loss of one H atom from adsorbed CH3CH(CH3)OH to the Mo(110) surface, leaving CH3CH(CH2)OH* and H*, at a (CH3)3CN precoverage of 2.9 per nm², surface cell area 1.75 nm² by optB88-vdW//rev-vdW-DF2 (remark: the same calculation in rev-vdW-DF2 missed its lab check on clean surfaces' barriers) => activation barrier from the adsorbed reactant 0.88 eV, energy of the transition state relative to the gas-phase reactant 0.27 eV
reaction Ir(EtCp)(CO)2* → Ir(CO)2* + (EtCp)* on Ir(111) precovered with 5.6 CO per nm², surface cell area 1.61 nm² by RPBE//rev-vdW-DF2 (remark: the reactant is unbound in this method, so this means little) => activation barrier from the adsorbed reactant 0.71 eV
Mo(CO)6* → Mo(CO)5* + CO* on silicon-terminated tetragonal MoSi2(112) with 4.8 preadsorbed CH3/nm², surface cell area 1.65 nm² by optB88-vdW//rev-vdW-DF2 (remark: the same calculation in rev-vdW-DF2 missed its lab check on clean surfaces' barriers; the surface itself rearranges; the layer rearranges into a higher form than its reference, and a lower one may exist) => activation barrier from the adsorbed reactant 2.58 eV, energy of the transition state relative to the gas-phase reactant 2.10 eV
elementary step cyclo[CCH2CHCHCCH2CHCH]* → cyclo[CCH2CHCHCCHCHCH]* + H* on the Rh(100) surface by optB88-vdW//rev-vdW-DF2 (remark: the same calculation in rev-vdW-DF2 missed its lab check) => activation barrier from the adsorbed reactant 0.62 eV